Computed values

With r²SCAN+rVV10, we obtain for orthorhombic Zn$_6$In$_5$GaAs$_6$Te$_6$ [Pmm2] a volume of 27.6 Å³ per atom.
With r²SCAN+DMFT at 600 K with a fixed double counting, we obtain for tetragonal Fe$_3$Zn [P4$_2$/mcm] (double counting: fixed, kelvin: 600) a magnetic ions' share of the states at the poorer edge of the gap by DMFT, taken as 0 if there is no gap or a wide band sets it of 0.00 %.